formula; symmetry; system; theory; remark; result
LaSm3N4; Pm-3m; -3.6% uniaxial strain along [110], other dimensions held; DFT-PBEsol; doubtful: the average over energy may be far from the value at the Fermi level itself, and can even change the other way; DOS within ~0.2 eV of E_F 2.406 states/eV per atom
hexagonal Ta4Mo3; P6/mmm, no. 191; -; DFT-HSE06; -; "DOS within ~0.2 eV of E_F 0.707 states/eV per atom; arithmetic mean of the Voigt and Reuss shear moduli 66.16 GPa; isotropic Young's modulus in the Voigt–Reuss–Hill (VRH) scheme 181.3 GPa; C11 364.8 GPa; C12 208.0 GPa; C13 147.3 GPa"
orthorhombic hafnium triselenide; Cmcm, no. 63; pressure: 1 GPa; rev-vdW-DF2; -; DOS within ~0.2 eV of E_F 0.202 states/eV per atom
kotulskite (PdTe); P63/mmc; +2.25% shear strain between [1-100] and [0001]; DFT-HSE06; -; "DOS within ~0.2 eV of E_F 0.359 states/eV per atom; average Fermi velocity 7.186 10⁵ m/s"
monoclinic Ru2CuAl6; C2/m, no. 12; pressure: 10 GPa; DFT-PBEsol; -; DOS within ~0.2 eV of E_F 0.197 states/eV per atom
Ru2CoPt4Cu; P4/mmm; -; DFT-PBEsol; -; "DOS within ~0.2 eV of E_F 1.155 states/eV per atom; spin polarization P close to the Fermi level -5.84 %; largest on-site spin moment 1.862 μB"
tetragonal CuNiO2; I4122, no. 98; +2% (100) biaxial strain; MS-B86bl; -; DOS within ~0.2 eV of E_F 0.620 states/eV per atom
monoclinic AgCuZn4; C2/m, no. 12; -1.5% (100) biaxial strain; DFT-PBEsol; -; "DOS within ~0.2 eV of E_F 0.210 states/eV per atom; strain-induced change in total energy 3.220 meV atom⁻¹; mean in-plane normal stress in the tension-positive convention -2.473 GPa"
tetragonal Mn2CoGe; P4/mmm, no. 123; -; DFT (LDA); -; "DOS within ~0.2 eV of E_F 0.830 states/eV per atom; average Fermi velocity 2.273 10⁵ m/s; spin polarization P close to the Fermi level -20.11 %; largest on-site spin moment 2.402 μB"
rhombohedral Zr3Se5Te; R3, no. 146; -4.5% (0001) biaxial strain, out-of-plane dimension fixed; rev-vdW-DF2; -; "DOS within ~0.2 eV of E_F 0.247 states/eV per atom; strain-induced change in total energy 41.52 meV atom⁻¹; mean in-plane normal stress in the tension-positive convention -6.028 GPa"
tetragonal NbPdNO; P4/nmm, no. 129; at the lattice parameters of NbNiNO; DFT-r2SCAN; -; DOS within ~0.2 eV of E_F 0.339 states/eV per atom
rhombohedral FeMoF6; R-3, no. 148; at the lattice parameters of CuMoF6; AM05; -; "DOS within ~0.2 eV of E_F 1.714 states/eV per atom; spin polarization P close to the Fermi level -2.37 %; largest on-site spin moment 3.796 μB"
Zr2Pt6B; Fm-3m; -; GAM; -; DOS within ~0.2 eV of E_F 1.158 states/eV per atom
Pd4Ni3Ga; I4/mmm; -; DFT-r2SCAN; -; "DOS within ~0.2 eV of E_F 0.993 states/eV per atom; spin polarization P close to the Fermi level -79.97 %; largest on-site spin moment 0.917 μB"
orthorhombic LaAuSbBi; Pmm2, no. 25; -2% uniaxial strain parallel to [001]; DFT-PBEsol; -; "DOS within ~0.2 eV of E_F 0.368 states/eV per atom; strain-induced change in total energy 1.630 meV atom⁻¹; uniaxial normal stress (compression negative) -0.974 GPa"
tetragonal Pb2CdNSb; P4/mmm, no. 123; -; PBEsol+SOC; -; DOS within ~0.2 eV of E_F 0.331 states/eV per atom
cubic Rh7Ag; Fm-3m, no. 225; -1.2% (001) biaxial strain; r2SCAN+rVV10; -; "DOS within ~0.2 eV of E_F 1.417 states/eV per atom; strain-induced change in total energy 4.715 meV atom⁻¹; mean in-plane normal stress in the tension-positive convention -4.564 GPa"
L12 Pt3In; Pm-3m, no. 221; -0.8% uniaxial strain parallel to [110]; DFT-HSE06; -; "DOS within ~0.2 eV of E_F 0.522 states/eV per atom; average Fermi velocity 5.670 10⁵ m/s"
C49 zirconium disilicide; -; pressure: 10 GPa; DFT-PBEsol; -; DOS within ~0.2 eV of E_F 0.192 states/eV per atom
hexagonal Co2B3; P63/mmc, no. 194; -; LDA (VWN); -; DOS within ~0.2 eV of E_F 0.454 states/eV per atom
Nb5Te2; I4/mmm; -; DFT (LDA); -; DOS within ~0.2 eV of E_F 0.857 states/eV per atom
rhombohedral Sc2Mn3Ga; R-3m, no. 166; pressure: 5 GPa; DFT (LDA); -; DOS within ~0.2 eV of E_F 0.853 states/eV per atom
cubic Ta3Sn; Pm-3n, no. 223; -; r2SCAN-L; -; DOS within ~0.2 eV of E_F 1.153 states/eV per atom
rhombohedral Zr2Mn3Ga; R-3m, no. 166; pressure: 5 GPa; DFT (LDA); -; DOS within ~0.2 eV of E_F 1.114 states/eV per atom
orthorhombic PtCo3Pd; Imm2, no. 44; -; DFT-r2SCAN; -; "DOS within ~0.2 eV of E_F 0.859 states/eV per atom; spin polarization P close to the Fermi level -68.85 %; largest on-site spin moment 2.085 μB"
cubic V6GeGa; Pm-3, no. 200; pressure: 6 GPa; DFT-PBEsol; -; "DOS within ~0.2 eV of E_F 1.631 states/eV per atom; spin polarization P close to the Fermi level -6.54 %; largest on-site spin moment 0.154 μB"
orthorhombic HfNi3; Pmmn, no. 59; -; DFT-PBEsol; -; "DOS within ~0.2 eV of E_F 0.458 states/eV per atom; arithmetic mean of the Voigt and Reuss shear moduli 76.41 GPa; isotropic Young's modulus in the Voigt–Reuss–Hill (VRH) scheme 203.1 GPa; ν_H 0.329; longitudinal sound speed in the polycrystalline material 5.055 km s⁻¹; polycrystalline transverse sound velocity 2.553 km s⁻¹"
orthorhombic CuGeO3; Pmma; -; PBEsol+SOC; -; "DOS within ~0.2 eV of E_F 0.218 states/eV per atom; largest on-site spin moment 0.595 μB; largest single-atom μ_orb (magnitude) 0.038 μB"
ZrRu3N4; Cmmm; at 12 GPa; rev-vdW-DF2; -; DOS within ~0.2 eV of E_F 0.900 states/eV per atom
rocksalt germanium carbide; Fm-3m, no. 225; -; DFT (LDA); -; "DOS within ~0.2 eV of E_F 0.433 states/eV per atom; average Fermi velocity 7.216 10⁵ m/s"
hexagonal SrMgAl4; P6/mmm, no. 191; -; DFT-PBEsol; -; "DOS within ~0.2 eV of E_F 0.504 states/eV per atom; arithmetic mean of the Voigt and Reuss shear moduli 25.18 GPa; isotropic Young's modulus in the Voigt–Reuss–Hill (VRH) scheme 63.93 GPa; ν_H 0.270; longitudinal sound speed in the polycrystalline material 5.364 km s⁻¹; polycrystalline transverse sound velocity 3.013 km s⁻¹"
monoclinic SnBiSe2; P21/m, no. 11; -; OFR2; -; DOS within ~0.2 eV of E_F 0.294 states/eV per atom